{"formula": "ruthenium at a Σ5 coincidence-site-lattice symmetric tilt boundary in fcc Cu, (310) plane and [001] tilt axis", "case": "substituted for Cu, areal solute concentration 2.47 atoms/nm²", "xc": "DFT (r2SCAN)", "remark": "the functionals differ on the solute's moment", "moment on the Ru solute atom [μB]": 1.22}